First-principles data

DFT-PBE run on orthorhombic iron digermanide (space group Fmmm) finished: density of states within about 0.4 eV of the Fermi level = 0.444 states/eV per atom, largest spin moment on one atom = 1.307 μB [lab value: FeGe2 (I4/mcm): ordered moment = 1 μB (for Fe, 4.2 K, approximate)]
MACE-MPA-0 (machine-learned potential) run on cubic In3La (space group Pm-3m) finished: volume = 28 Å³ per atom
DFT-PBE run on tetragonal Ru10MnMo5B4 (space group P4/m) finished: lattice constant a = 9.386 Å, lattice constant c = 2.900 Å
DFT-PBE run on tetragonal LaMnAsBi (space group I4/mmm) finished: density of states within about 0.2 eV of the Fermi level = 1.115 states/eV per atom, largest spin moment on one atom = 3.213 μB
MACE-MPA-0 (machine-learned potential) run on tetragonal Ti3SrO6 (space group P4/mmm) (remark: without LO-TO splitting) finished: highest zone-center phonon frequency = 722 cm⁻¹
revPBE run on orthorhombic MoWO6 (space group Amm2), under biaxial strain of -2% in the (001) plane finished: volume = 15 Å³ per atom
DFT-PBE run on InGa2SbAs2 (space group P3m1) finished: bulk modulus = 50 GPa
DFT (r2SCAN) run on Bi2SeTe2, sheet finished: ionization potential = 5.7 eV
PBE+D4 run on Ga2SeS (space group P-6m2), P-6m2 order with 0% unlike pairs finished: computed band gap = 1.0 eV
HSE06@PBE run on monoclinic HZO (space group P2_1/m), (001) in-plane biaxial strain of +2%, no out-of-plane cell relaxation finished: computed smallest direct gap = 6.292 eV
PET-OMat-S (machine-learned potential) run on Zr2GeSiS2 (space group P-4m2) finished: formation energy = -1.2 eV per atom
PET-OMat-S (machine-learned potential) run on L12 Pd3Mn (space group Pm-3m) finished: formation energy = -0.3 eV per atom
DFT (LDA) run on CsCl-type ZnLa (remark: without LO-TO splitting) finished: highest zone-center phonon frequency = 117 cm⁻¹
rev-vdW-DF2 run on trigonal MoZrSe3Te (space group P3m1), under biaxial strain of -0.8% in the (0001) plane finished: computed band gap = 0.0 eV
DFT-PBEsol run on trigonal WMoCO (space group P3m1), constrained to the TaWCO lattice finished: density of states within about 0.2 eV of the Fermi level = 0.406 states/eV per atom, mean Fermi velocity = 2.767 10⁵ m/s
PET-MAD-S 1.6 (machine-learned potential) run on δ-tungsten mononitride (space group P-6m2), under biaxial strain of -1.5% in the (0001) plane finished: energy relative to the unstrained cell = 8.730 meV/atom, mean in-plane stress, positive in tension = -9.701 GPa